| crystal | space group | case | theory | remark | result |
|---|---|---|---|---|---|
| SiC | F-43m, cubic | B_Si at the Si core of the Lomer edge dislocation, Burgers vector 1/2⟨110⟩, line along ⟨110⟩, glide plane (001), core structure: 5/7 ring, one defect per 12.3 Å of line | r²SCAN | this method missed its lab check in Si; the crystal between the cell's cores is strongly sheared | E_b to the dislocation (E_b > 0 attractive), E_F − E_VBM = 0.34 eV 2.07 eV; E_b to the dislocation (E_b > 0 attractive), E_F − E_VBM = 1.66 eV 1.08 eV |
| InP | F-43m | Bi on P's site at the In core of the 90° Shockley partial, Burgers vector 1/6⟨112⟩, line along ⟨110⟩, glide plane (111), core structure: glide set, with the double-period reconstruction, one defect per 16.7 Å of line | r²SCAN | this method missed its lab check in Si; the core shifts or is rebuilt, so it depends on the defects' spacing | dislocation binding energy of the defect with charge 0, positive if attractive 0.70 eV |
| C | Fd-3m, cubic | substitutional Sn on the C site at the 30° Shockley partial dislocation, Burgers vector 1/6⟨112⟩, line along ⟨110⟩, glide plane (111), core structure: glide set, with its core atoms paired along the line, one defect per 10.1 Å of line | dielectric-dependent r²SCAN hybrid on r²SCAN geometries | the same calculation in r2SCAN missed its lab check in Si | dislocation binding energy of the defect with charge 0, positive if attractive 3.43 eV |
| Ge | Fd-3m | Cu on Ge's site at the 90° Shockley partial, Burgers vector 1/6⟨112⟩, line along ⟨110⟩, glide plane (111), core structure: glide set, with the single-period reconstruction, one defect per 16.1 Å of line | r²SCAN | this method missed its lab check in Si; the clean core has a lower form, which was corrected for | E_b to the dislocation (E_b > 0 attractive), E_F − E_VBM = 0.02 eV 1.04 eV; E_b to the dislocation (E_b > 0 attractive), E_F − E_VBM = 0.25 eV 1.08 eV |
| GaAs | F-43m, cubic | Sn_Ga at the As core of the vacancy-type Frank partial, (111) stacking fault bounded by a 1/3⟨111⟩ partial running along ⟨110⟩, minimum-energy core found, linear defect density 1 per 16.0 Å | HSE06 on r²SCAN geometries | the same calculation in r2SCAN missed its lab check in Si; includes the potential of a charged line, which depends on the cell | E_b to the dislocation (E_b > 0 attractive), E_F − E_VBM = 0.26 eV 0.38 eV; E_b to the dislocation (E_b > 0 attractive), E_F − E_VBM = 1.22 eV 0.98 eV |
| ZnS | F-43m, cubic | N_S at the perfect screw dislocation, Burgers vector 1/2⟨110⟩, line along ⟨110⟩, core structure: shuffle set, in the middle of a six-membered ring, one defect per 15.2 Å of line | dielectric-dependent r²SCAN hybrid on r²SCAN geometries | the same calculation in r2SCAN missed its lab check in Si | dislocation binding energy of the defect with charge -1, positive if attractive 0.23 eV |
| Zr | P6₃/mmc, hexagonal | substitutional V on the Zr site at a prismatic ⟨a⟩ edge dislocation, dislocation with 1/3⟨11-20⟩ Burgers vector on the (1-100) slip plane, line sense along [0001], supercell length 10.2 Å per defect along the line | r²SCAN on PBEsol geometries | this method missed its lab check in other metals | binding energy to the dislocation (positive = attractive) 0.70 eV |
| Si | Fd-3m, cubic | interstitial Ge at the full screw dislocation core, Burgers vector 1/2⟨110⟩, line along ⟨110⟩, core structure: glide set, reconstructed with a double period, one defect per 15.4 Å of line | dielectric-dependent r²SCAN hybrid on r²SCAN geometries | the same calculation in r2SCAN missed its lab check | defect–dislocation binding energy at midgap E_F, q = 0 at the core and q = +2 in the bulk, positive for attraction 2.84 eV |
| Ag | Fm-3m, cubic | Ag-site Pd impurity at the edge dislocation (b = 1/2⟨110⟩), b = 1/2⟨110⟩, line direction ⟨112⟩, slip plane (111), defect spacing of 9.9 Å along the line | PBEsol | the same calculation in r2SCAN missed its lab check | binding energy to the dislocation (positive = attractive) 0.05 eV |
| Ta | Im-3m, cubic | Ta-site V impurity at the edge dislocation (b = 1/2⟨111⟩), b = 1/2⟨111⟩, line direction ⟨112⟩, slip plane (110), defect spacing of 8.0 Å along the line | RPBE on PBEsol geometries | the same calculation in r2SCAN missed its lab check | binding energy to the dislocation (positive = attractive) 0.47 eV |
| AlN | P63mc | C on Al's site at the threading edge (a-type) dislocation, Burgers vector 1/3⟨11-20⟩, line along [0001], glide plane (1-100), core structure: 4 ring, one defect per 10.0 Å of line | r²SCAN | this method missed its lab check in Si; the clean core has a lower form, which was corrected for; the core shifts or is rebuilt, so it depends on the defects' spacing | dislocation binding energy of the defect with charge +1, positive if attractive 5.33 eV; dislocation binding energy of the defect with charge 0, positive if attractive 5.67 eV |
| AlP | F-43m, cubic | Mg substituting for Al at the P core of a 30° Shockley partial, Burgers vector 1/6⟨112⟩, line along ⟨110⟩, glide plane (111), core structure: glide set, with its core atoms paired along the line, one defect per 15.5 Å of line | dielectric-dependent r²SCAN hybrid on r²SCAN geometries | the same calculation in r2SCAN missed its lab check in Si; includes the potential of a charged line, which depends on the cell | dislocation binding energy of the defect with charge -1, positive if attractive 0.66 eV |
| BAs | F-43m | Au on B's site at the B core of the 90° Shockley partial, Burgers vector 1/6⟨112⟩, line along ⟨110⟩, glide plane (111), core structure: glide set, with the double-period reconstruction, one defect per 13.5 Å of line | dielectric-dependent r²SCAN hybrid on r²SCAN geometries | the same calculation in r2SCAN missed its lab check in Si | defect–dislocation binding energy at midgap E_F, q = 0 at the core and q = -1 in the bulk, positive for attraction 2.05 eV |